crystal & symmetry & case & method & remark & result \\
\hline
CaSb & P63/mmc & (10-10) surface, 12.3 Å film & HSE06 & - & calculated band gap 0.00 eV \\
ordered In$_{0.25}$Ga$_{0.25}$Al$_{0.5}$N & I-4 & neutral Ga monovacancy, supercell size: 32 atoms & r²SCAN & doubtful: the cell, or its vacuum, may be too small for this result & net spin moment of the cell 0.999 μB; largest spin moment on one atom 0.180 μB \\